Calculated properties

r2SCAN predicts that Sr2Sn (Pnma, no. 62) has an EFG Vzz (Sn) of 1.88 ×10²¹ V/m² and a (Vxx − Vyy)/Vzz at the Sn site of 0.41.